First-principles data

compound	space group	functional	remark	lowest plasmon energy for the most conductive or the average polarisation [eV]
HfZr2Ge2	P4/mbm	r2SCAN, for the best-conducting or the mean polarisation	above a zero of ε1 at 1.13 eV that is too damped to count	18.05
FeB-type HfSi	Pnma	r2SCAN+rVV10, for the best-conducting or the mean polarisation	above a zero of ε1 at 0.40 eV that is too damped to count	19.04
Tm<sub>2</sub>Ta<sub>3</sub>Ge<sub>4</sub>	P2<sub>1</sub>/c	r2SCAN, for the best-conducting or the mean polarisation	above a zero of ε1 at 0.64 eV that is too damped to count	18.49
PtGaGe	Pnma	r2SCAN, for the best-conducting or the mean polarisation	-	17.57